{"formula": "the reaction Al(C2H5)3* → Al(C2H5)2* + C2H5* on Al/Sc-terminated Al3Sc(111) precovered with 6.9 Br per nm²", "case": "1.16 nm² cell", "xc": "harmonic transition-state theory on RPBE//rev-vdW-DF2", "remark": "may be too fast, as any rise to the separated fragments isn't counted", "log10 of the probability of reaction per impinging gas molecule at 300 °C, provided the layer does not block it": -19.0}
{"formula": "the reaction (CH3)2NNH2* → N(CH3)2* + NH2* on Rh(111) precovered with 1.9 (MeCp) per nm²", "case": "1.57 nm² cell", "xc": "harmonic transition-state theory on rev-vdW-DF2", "remark": "this method missed its lab check on clean surfaces' barriers; any barrier to entering the layer is left out; may be too fast, as any rise to the separated fragments isn't counted", "log10 of the probability of reaction per impinging gas molecule at 300 °C, provided the layer does not block it": 0.0}
{"formula": "HCOOH(ads) → HCOO(ads) + H(ads) on Ir(211) at a CO precoverage of 9.1 nm⁻²", "case": "supercell area of 1.09 nm²", "xc": "harmonic transition-state theory on r²SCAN+rVV10//rev-vdW-DF2", "remark": "the same calculation in rev-vdW-DF2 missed its lab check on clean surfaces' barriers; any barrier to entering the layer is left out", "log10 of the probability of reaction per impinging gas molecule at 300 °C, provided the layer does not block it": -0.2}
{"formula": "(CH3)3CNH2(ad) → CH3C(CH2)(CH3)NH2(ad) + H(ad) on Cp/Mo(110) (Cp precoverage 2.3 × 10¹⁴ cm⁻²)", "case": "supercell area of 1.75 nm²", "xc": "harmonic transition-state theory on rev-vdW-DF2", "remark": "this method missed its lab check on clean surfaces' barriers; any barrier to entering the layer is left out; may be too fast, as any rise to the separated fragments isn't counted", "log10 of the probability of reaction per impinging gas molecule at 300 °C, provided the layer does not block it": -1.6}